Task: estimate the DFT-HSE06 result for BaRu₂C₂ (#139) (on the lattice of BaFe2C2) (remark: without LO-TO splitting).
Answer: top zone-centre optical mode 602 cm^-1

Task: estimate the PET-MAD-S 1.6 (machine-learned potential) result for In4HgSeTe2 (P2/m) (at 4 GPa).
Answer: min. optical phonon freq. at Γ (imag. as negative) 35.72 cm^-1

Task: estimate the rVV10 result for GeTe₂ (#164).
Answer: DOS within ~0.2 eV of EF 0.678 states/eV per atom

Task: estimate the AM05 result for SrCaZn (#129).
Answer: mean atomic volume 33.9 Å³ per atom

Task: estimate the DFT-PBEsol result for LaLuIr₄B₄N₂ (#65).
Answer: shear sound speed (polycrystalline) 2.740 km/s and Debye temperature derived from elastic moduli 396.6 K

Task: estimate the N12 result for VNi₅ (#65).
Answer: mean atomic volume 10.7 Å³ per atom

Q: What does PET-OMat-S (machine-learned potential) give for Ti₂NbMo₃N₆ (#146) (remark: without LO-TO splitting)?
A: The top zone-centre optical mode is 569 cm^-1.

Task: estimate the DFT-HSE06 result for YAlN₂ (#156) (+3% uniaxial strain along [1-100], other dimensions held).
Answer: theoretical band-gap energy 2.79 eV

Q: What does PET-OMat-S (machine-learned potential) give for spinel Ni₂GeO₄ (at 4 GPa)?
A: The min. optical phonon freq. at Γ (imag. as negative) is 154.9 cm^-1.

Task: estimate the DFT-HSE06 result for M'-YTaO4 (P2/c) (+1.5% shear strain between [010] and [100]).
Answer: mean nearest-neighbor separation 1.971 Å, distance from tantalum to the closest atom in its first coordination shell 1.864 Å and distance from tantalum to the furthest atom in its first coordination sphere 2.205 Å

Q: What does SOGGA give for KLaS₂ (#166) (+1.5% uniaxial strain along [1-100])?
A: The min. optical phonon freq. at Γ (imag. as negative) is 94.99 cm^-1.

Q: What does r2SCAN+D3(BJ) give for N (#71) (remark: doubtful: two programs disagree under rev-vdW-DF2)?
A: The mean atomic volume is 19.5 Å³ per atom.

Task: estimate the DFT-PBEsol result for Sc₃Ru₂Ni (#123).
Answer: basal-plane resistivity due to electron-phonon scattering at 300 K 7.807 micro-ohm cm, phonon contribution to the c-axis resistivity at 300 K 5.112 micro-ohm cm, λe-ph 0.117 and mean free path le of conduction electrons at 300 K 23.84 nm

Q: What does DFT-HSE06 give for Li₅HF₄ (#166) (+2% biaxial strain in the (0001) plane)?
A: The theoretical band-gap energy is 6.45 eV.

Task: estimate the HSE03 result for β-CoAl (+3% biaxial strain in the (111) plane).
Answer: DOS within ~0.2 eV of EF 0.244 states/eV per atom, average vF 3.264 10⁵ m/s, strain energy per atom 27.86 meV per atom and average in-plane stress (σxx + σyy)/2 (tensile > 0) 12.63 GPa

Task: estimate the DFT-PBEsol result for ZrZnAg (I4mm).
Answer: E_form -0.15 eV/atom

Q: What does DFT-HSE06 give for Be2Zn2Te3S (Pm)?
A: The theoretical band-gap energy is 1.85 eV.

Q: What does PET-MAD-S 1.6+D3(BJ) (machine-learned potential) give for SrCoO₆Br (#149) (+0.5% uniaxial strain along [0001])?
A: The mean atomic volume is 12.3 Å³ per atom.

Task: estimate the DFT (LDA) result for LiBaSH (#129).
Answer: mean atomic volume 19.5 Å³ per atom

Q: What does LC-ωPBE+SOC give for chalcopyrite MgGeP₂ (+2.25% shear strain between [100] and [001])?
A: The min. optical phonon freq. at Γ (imag. as negative) is 126.8 cm^-1.

Task: estimate the DD-PBE0 result for Si₉Ge₃N₁₆ (#1).
Answer: theoretical band-gap energy 6.20 eV

Task: estimate the vdW-DF2 result for 1T-PtSe₂ (#164) (+1.5% uniaxial strain along [11-20], other dimensions held).
Answer: min. optical phonon freq. at Γ (imag. as negative) 135.5 cm^-1

Task: estimate the HISS result for MoPt2Au2 (P-3m1) (-1% uniaxial strain along [1-100]).
Answer: theoretical band-gap energy 0.00 eV

Task: estimate the DFT-HSE06 result for Cd₃ZnS₂Te₂ (#160).
Answer: E_form -0.67 eV/atom

Q: What does DFT-HSE06 give for Zr4AuZn3 (P4/mmm)?
A: The theoretical band-gap energy is 0.00 eV.

Q: What does PET-OMat-S (machine-learned potential) give for Ga₅AlAs₆ (#21)?
A: The shear modulus (VRH average) is 39.11 GPa, the modulus of elasticity (Hill average) is 96.51 GPa, the ν (Hill average) is 0.234, the empirically estimated Vickers hardness is 5.906 GPa, the longitudinal sound speed in the polycrystalline material is 4.842 km/s and the shear sound speed (polycrystalline) is 2.854 km/s.

Task: estimate the GW (G₀W₀@PBE) result for HgBe₃S₂Se₂ (#25) (+0.8% biaxial strain in the (001) plane).
Answer: theoretical band-gap energy 2.48 eV

Q: What does rVV10 give for Pt₃TeS₃Se₂ (#156) (remark: without LO-TO splitting)?
A: The top zone-centre optical mode is 283 cm^-1.

Q: What does PET-OMat-S (machine-learned potential) give for Ge3SeTe2 (P3m1) (+2.4% biaxial strain in the (0001) plane, other dimensions held)?
A: The min. optical phonon freq. at Γ (imag. as negative) is 41.37 cm^-1.

Q: What does r2SCAN+rVV10 give for VCu₇ (#225)?
A: The E_form is 0.11 eV/atom.

Q: What does evGW0@r2SCAN give for Ga₂AlP₃ (#119)?
A: The theoretical minimum direct energy gap is 2.646 eV.

Task: estimate the DFT-PBEsol result for CsRbGeF₄Br₂ (#119) (remark: doubtful).
Answer: harmonic average of the effective mass of holes over crystal directions 3.032 m_0